DFT results

We ran r²SCAN+D3(BJ) on Sn4TiS4Se6 (P3m1) and found that its calculated density is 5.147 g/cm³, its mean NN distance is 2.610 angstrom, its lattice constant a is 3.714 angstrom, its unit cell dimension c is 30.38 angstrom and its average Ti-site bond length (6 nearest neighbors) is 2.541 angstrom.
When AgAu₄Sn (F4̄3m) is calculated with DFT-PBEsol, the calculated density is 14.64 g/cm³, the mean NN distance is 2.883 angstrom, the lattice constant a is 7.722 angstrom and the average Au-site bond length (6 nearest neighbors) is 2.730 angstrom.
We ran DFT (r2SCAN) on Tl₄AsBi₃ (P4̄3m) and found that its calculated density is 8.211 g/cm³, its mean NN distance is 2.850 angstrom, its lattice constant a is 6.748 angstrom and its average Tl-site bond length (4 nearest neighbors) is 2.924 angstrom.
In the lab, Rb2AgInF6 (Fm-3m) shows a = 8.897 Å (cubic elpasolite). We ran hybrid DFT (HSE06) on Rb₂AgInF₆ (Fm3̄m) and found that its calculated density is 4.604 g/cm³, its mean NN distance is 2.334 angstrom, its lattice constant a is 9.014 angstrom and its average Ag-site bond length (6 nearest neighbors) is 2.432 angstrom.